We ran harmonic transition-state theory on rev-vdW-DF2 on Ir(CH2CHCH2)3(a) → Ir(CH2CHCH2)2(CH2CHCH)(a) + H(a) on the Ir(111) surface with a preadsorbed oxygen density of 5.0 atoms/nm² (lateral cell area: 1.61 nm²) (remark: this method missed its lab check on clean surfaces' barriers; the barrier may be far too high, as the top wasn't joined to the reactant; the barrier may be too low, as DFT didn't follow the whole path; no saddle, as the path falls straight to the products; may be too fast, as any rise to the separated fragments isn't counted) and found that its base-10 logarithm of the forward reaction rate constant in s⁻¹ at 200 °C is 10.0, its base-10 logarithm of the forward reaction rate constant in s⁻¹ at 300 °C is 10.5 and its base-10 logarithm of the forward reaction rate constant in s⁻¹ at 400 °C is 10.8.

When the Si_{La}-Zr_{La} associate in A-type La2O3 (charge +1, spin 1/2, about Cs symmetry, nucleus: La with 7 O at 2.40 to 2.66 Å, 4.01 Å from the atom with the most spin, mean of 2 alike) is calculated with r2SCAN on HSE06 geometries (remark: this charge is never the stable one), the net spin within the atom's Voronoi cell is 0.005 electrons.

We ran RPBE ΔSCF on r2SCAN+rVV10 geometries on a Cl atom (bonded to W, and to Cu of the surface; one of 2 alike) of intact adsorbed WCl5 on bare Cu(111) slab (surface coverage 1.14 nm⁻²) (remark: not checked against measurements; may be in another magnetic state) and found that its ΔBE(Cl 2p3/2) vs. Cl bonded to H in HCl(g) (adsorbate-free surface work function Φ added) is -4.60 eV.

We ran HSE06 ΔSCF on r2SCAN+rVV10 geometries on a surface Zr atom (bonded to 6 O, and to O of the adsorbate; 1.3 Å below the adsorbate-free surface's top heavy atom) beside intact adsorbed H2O on bare monoclinic ZrO2(-111) (coverage 0.75 per nm²) (remark: its lab check passed, but had no case like this; at best metastable, as a reacted form is lower; less sure for a transition metal in a compound) and found that its Zr 3d5/2 core-level shift with respect to the substrate line is 0.09 eV.

When a Cl atom (bonded to Ta of the surface) of reacted InCl3 (split into Cl2In (on Ta) and Cl (on Ta)) on distorted, bare (100) slab of cubic TaN (surface coverage 0.65 nm⁻²) is calculated with RPBE ΔSCF on r2SCAN+rVV10 geometries (remark: its lab check passed, but had no case like this; the thin slab distorts; the surface is metastable, as it has a lower form; the slab is probably too thin, so it may be 0.4 eV off; other products may be lower), the BE(Cl 2p3/2) relative to the Fermi edge with single-line experimental calibration is 198.41 eV.

We ran r2SCAN+rVV10 on polar orthorhombic Hf0.75Zr0.25O2 (space group 29) with cation-site Ca at 3.12% and compensating O vacancies on 1.56% of the O sublattice (stress-free, single Hf23Zr8CaO63 special quasirandom structure, collective polarization reversal through the Pbcm intermediate with oxygen crossing the cation planes) (remark: not checked against measurements) and found that its activation barrier for ferroelectric switching is 155.9 meV per formula unit, its reaction energy of polarization switching, E_final − E_initial, without dopant rearrangement is -1.8 meV per formula unit and its half of the polarisation reversal 2P_s along the c-axis is 66.3 μC/cm2.

When the Al_{Sn} defect in inverse spinel SnZn2O4 in P4_122 is calculated with DD-RSH-CAM, the shortest Al–O separation, defect charge +1 is 1.84 Å, the off-center displacement of Al (charge state +1) is 0.25 Å, the shortest Al–O separation, defect charge -1 is 1.89 Å and the off-center displacement of Al (charge state -1) is 0.00 Å.

When a surface Si atom (bonded to 3 N, and to F of the adsorbate; 0.1 Å above the adsorbate-free surface's top heavy atom) beside intact adsorbed HF on bare (10-10) face of beta-Si3N4 (surface coverage 0.76 nm⁻²) is calculated with PBEsol ΔSCF on r2SCAN+rVV10 geometries (remark: its lab check passed, but had no case like this; at best metastable, as a reacted form is lower), the Si 2p3/2 binding energy (referenced to the vacuum level of the adsorbate-free surface, calibrated to one measured line) is 108.47 eV and the Si 2p3/2 core-level shift with respect to the substrate line is 1.20 eV.

We ran RPBE//rev-vdW-DF2 on CH2NH2 on Si-terminated Mo5Si3(110) (remark: the same calculation in rev-vdW-DF2 missed its lab check) and found that its formation energy referenced to gas-phase CH4, NH3 and H2 is 1.19 eV.

We ran PBEsol on Cd-substituted ZnO in the layered hexagonal phase, kept flat, with Cd at 25% cation-site occupancy (epitaxial constraint: wurtzite-phase (0001), biaxial strain +3%, single quasirandom configuration, Zn36Cd12O48) (remark: not checked against measurements) and found that its energy difference from the wurtzite film, E − E_film(wurtzite) is 107.2 meV per formula unit.

We ran r2SCAN on wurtzite Zn0.67Mg0.33O with Sr on 4.17% of the cation sites (stress-free, one quasi-random Zn30Mg16Sr2O48 cell, lowest unconstrained path found for polarization reversal in 48 formula units) (remark: not checked against measurements) and found that its activation barrier for ferroelectric switching is 50.8 meV per formula unit.

When the reaction Si-H* + BMe3 → Si-BMe2* + CH4 (ligand exchange on a hydrogen-ended surface) on H-terminated Si(100)-(2×1) with one H per dimer atom (lateral cell size 1.18 nm²) is calculated with transition-state theory on HSE06-D3(BJ)//r2SCAN+rVV10 (remark: not checked against measurements), the log10 k for the surface reaction of the adsorbed reactant (k in s⁻¹, 300 °C) is 2.1 and the log10 k for the surface reaction of the adsorbed reactant (k in s⁻¹, 400 °C) is 3.4.

When Y on Al's site in a stack of amorphous Al2O3 between Ru(0001) electrodes (N = 10.5×10¹³ cm⁻², 2.4 Å from the electrode's outermost plane at interface 1, site with 3 O and 2 Ru bonds) is calculated with HSE06 (remark: one site in one model; run without spin), the electrons donated by the defect to the electrode (Bader) is 0.07 and the Bader charge of the Y atom is 2.05 e.

When the gallium oxide Ga2O3 in R-3c (corundum structure, (0001)[2-1-10] shear, all other stress components relaxed) is calculated with r2SCAN, the Ga-O bond length (most elongated bond of this type) under a shear strain of 14% is 2.351 Å, the Ga-O bond length (most elongated bond of this type) under a shear strain of 15.1% is 2.360 Å, the Ga-O bond length (most elongated bond of this type) under a shear strain of 15.8% is 2.353 Å, the Ga-O bond length (most elongated bond of this type) under a shear strain of 16.2% is 2.347 Å, the Ga-O bond length (most elongated bond of this type) under a shear strain of 16.6% is 2.339 Å and the Ga-O bond length (most elongated bond of this type) under a shear strain of 17.5% is 2.159 Å.

When the 11 O atoms (those within 4 Å of the defect) at an O vacancy (charge 0; the missing O was bonded to 3 Ga and 1 Zn; nearest metals Ga at 1.6 Å, Ga at 1.7 Å, Ga at 2.1 Å, Zn at 2.4 Å and Ga at 3.1 Å) in non-crystalline Ga-Zn oxide of metal composition Ga:Zn = 1:2 is calculated with r2SCAN (remark: not checked against measurements; a learned potential made the glass), the mean initial-state O 1s core-level shift (CLS) in binding energy vs. the same atoms without the defect is 0.04 eV.

When the pre-reaction complex for the gas-phase abstraction reaction Nb(CH3O)5 + Cl → Nb(CH3O)4(HCHO) + HCl (doublet state) is calculated with ωB97M-V//ωB97X-D3(BJ) (remark: not checked against measurements), the H_rel (298 K, separated reactants as zero) is -82.6 kJ/mol.